clean Pt(111), F atom (in F5Mo; bonded to Mo; one of 5 alike) of the adsorbed product of the step MoF6 → MoF5* + F*, adsorbed at an areal density of 0.94/nm² by r2SCAN on r2SCAN+rVV10 geometries (remark: the program warned about the relaxation's electronic state; the product may have lower forms; a charge-transfer final state, so the main line may lie higher) -> Bader charge on F in the core-hole state, including the charge of the hole 0.04 e, change in adsorbate Bader electron population from the ground state to the core-hole state (overestimates electron transfer) 0.86
zinc-blende ZnSe (space group F-43m), Sb on Se's site, charge -1, no free-carrier scattering, 1e20 defects/cm³ by HSE06 (partly with r2SCAN force constants) + T-matrix and Boltzmann transport (remark: the same calculation in r2SCAN missed its lab check on dopants that give free carriers; the defect's scattering is probably a little low; the change in the bonds probably reaches beyond the atoms calculated) -> phonon thermal conductivity at 200 K 22.5 W m⁻¹ K⁻¹, phonon thermal conductivity at 400 K 11.1 W m⁻¹ K⁻¹, phonon thermal conductivity at 600 K 7.03 W m⁻¹ K⁻¹
gaseous Sc(OH)(OEt)2, name: diethoxo(hydroxo)scandium by binary-encounter-Bethe (BEB) theory on G0W0 levels//ωB97X-D3(BJ) (remark: not checked against measurements) -> total electron-impact ionization cross section Q$_{ion}$(10 eV) 0.0169 Å², total electron-impact ionization cross section Q$_{ion}$(12 eV) 0.819 Å², total electron-impact ionization cross section Q$_{ion}$(15 eV) 2.91 Å², total electron-impact ionization cross section Q$_{ion}$(20 eV) 7.52 Å², total electron-impact ionization cross section Q$_{ion}$(30 eV) 14.2 Å², total electron-impact ionization cross section Q$_{ion}$(50 eV) 20.0 Å²
Sc-substituted BaZrO$_3$ perovskite (2 Sc replacing Zr, 1 O vacancy, 8-f.u. cell), lowest-energy arrangement found, fully relaxed cell, space group Amm2, pseudocubic a ≤ b ≤ c by DFT (LDA) (remark: not checked against measurements; functionals disagree on whether it's polar; includes local shifts around the defects) -> polar displacement parallel to a averaged over zirconium sites 0.007 Å, mean Zr polar displacement ⟨u$_b$⟩ 0.007 Å, c component of the average Zr polar displacement 0.000 Å
amorphous In2O3, O atom (bonded to 3 In; 2.20 Å from the defect) at interstitial H (charge -1; as a hydroxyl; nearest metals In at 2.7 Å, In at 2.8 Å, In at 2.9 Å, In at 3.2 Å and In at 3.7 Å) by HSE06 on r2SCAN geometries (remark: such values missed their lab check; a learned potential made the glass; metals trap two of the electrons, and in HSE06 such forms are almost never as stable as charge +1) -> ¹⁷O quadrupole coupling C_Q (eQV_zz/h) 4.95 MHz
reduced-density amorphous InGaZnO$_4$ (ρ = 5.24 g cm⁻³), Ga atom (neighbours O at 1.80 and 1.83 Å; H at 1.90 Å; nearest metal Zn at 2.83 Å; 1.9 Å from the defect) with the most spin in its sphere at an O vacancy holding one H (charge 0; as H on metal; the missing O was bonded to 2 Ga and 1 Zn; nearest metals Ga at 2.1 Å, Ga at 2.5 Å, Zn at 2.7 Å, Ga at 3.4 Å and In at 3.4 Å) by HSE06 on r2SCAN geometries (remark: a learned potential made the glass; this form is never the stable one in HSE06) -> s-projected atomic spin population (PAW sphere) 0.179 electrons, l = 1 projected spin population in the atom's PAW augmentation sphere 0.124 electrons, d-projected spin population within the atomic PAW sphere 0.008 electrons
substitutional aluminum impurity at the Σ5 (310)[001] symmetric tilt grain boundary in face-centered cubic copper, GB coverage of one Al atom per 0.20 nm², uniaxial strain along the GB normal at 0 K with no lateral strain, 40-site bicrystal supercell, shortest dimension 3.6 Å, 12 Å between GBs, zero strain at the solute-free bicrystal length, positive in tension by DFT (PBEsol) (remark: not fully relaxed) -> σ$_n$ at ε = 21.75% 13.4 GPa, σ$_n$ at ε = 22.5% 13.6 GPa, σ$_n$ at ε = 24% 13.9 GPa
zinc-blende GaP (space group F$\bar{4}$3m), Ag at an interstitial site ($\mathrm{Ag_{i}}$) by DFT (r2SCAN) -> Bader charge on Ag for defect charge state q = +1 0.18 e, Bader charge on Ag for defect charge state q = -1 0.06 e